Simulation summary

InGaAl2N4 (Cm), [010] axis strained by +2.4%, remaining dimensions unchanged by PBEsol → theoretical smallest direct gap 1.795 eV